## GeSb2Se4 [#119]
SevenNet-0 (machine-learned potential) results
formation energy: -0.2 eV per atom